Computed values

At the r²SCAN+rVV10 level, a C atom (bonded to 3 H and Si; one of 2 alike) of intact adsorbed SiMe2(NMe2)2 on bare Ru(0001) (coverage 0.99 per nm²) shows a distance from C to its nearest bonded H neighbour of 1.09 Å, a length of the longest carbon–hydrogen bond of 1.10 Å, an interatomic distance between bonded C and Si atoms of 1.85 Å and a vertical position with respect to the top non-H surface atom prior to adsorption of 3.2 Å.
According to r²SCAN+rVV10, a C atom (in a molecule with no bond to the surface; bonded to 2 H and 2 C) of intact adsorbed Si(nPr)Cl3 on amorphous SiO₂ surface with OH at an areal density of 4.1 nm⁻² (coverage 0.69 per nm²) (remark: one small patch, and a learned potential made the glass; the surface is metastable, as it has a lower form) has a distance from C to its nearest bonded H neighbour of 1.09 Å, a length of the longest carbon–hydrogen bond of 1.10 Å, a C-C bond length (min) of 1.52 Å, a largest bond length d(C–C) of 1.53 Å and a vertical position with respect to the top non-H surface atom prior to adsorption of -0.6 Å.
At the r²SCAN+rVV10 level, a C atom (bonded to 3 H and In; C-In 2.18 Å) of intact adsorbed InMe3 on pristine monoclinic HfO₂(1̄11) (coverage 0.76 per nm²) shows a distance from C to its nearest bonded H neighbour of 1.09 Å, a length of the longest carbon–hydrogen bond of 1.10 Å and a vertical position with respect to the top non-H surface atom prior to adsorption of 1.8 Å.
At the r²SCAN+rVV10 level, a C atom (bonded to 3 H and C; one of 3 alike) of intact adsorbed AlEt3 on hydroxylated α-Al2O3(0001), with 15.3 bridging OH per nm² (coverage 0.73 per nm²) shows a distance from C to its nearest bonded H neighbour of 1.09 Å, a length of the longest carbon–hydrogen bond of 1.10 Å, a length of the C–C bond of 1.54 Å and a vertical position with respect to the top non-H surface atom prior to adsorption of 3.0 Å.
According to r²SCAN+rVV10, a C atom (in C6H18N3Ti; bonded to 3 H and N; C-N 1.46 Å; one of 5 alike) of the adsorbed product of the step Ti(NMe2)4 → Ti(NMe2)3* + NMe2* on pristine Mo(110) (coverage 0.89 per nm²) (remark: the product may have lower forms) has a distance from C to its nearest bonded H neighbour of 1.09 Å, a length of the longest carbon–hydrogen bond of 1.10 Å and a vertical position with respect to the top non-H surface atom prior to adsorption of 3.1 Å.